Simulation summary

Calculations on MgNi₂In₂ [P3̄m1, #164] with DFT-r2SCAN yield an unsigned quadrupole coupling constant (QCC) of Ni of 0.720 MHz, a frequency of the uppermost Ni NQR line of 0.360 MHz, an electric field gradient Vzz at In of -12.9 ×10²¹ V/m², an asymmetry parameter η of the In EFG tensor of 0.00, an unsigned quadrupole coupling constant (QCC) of In of 241 MHz and a frequency of the uppermost In NQR line of 40.2 MHz. Calculations on TaNiRhIr [Pmmm] with DFT-r2SCAN yield an unsigned quadrupole coupling constant (QCC) of Ni of 1.96 MHz, a frequency of the uppermost Ni NQR line of 1.05 MHz, an electric field gradient Vzz at Rh of 6.13 ×10²¹ V/m² and an asymmetry parameter η of the Rh EFG tensor of 0.32.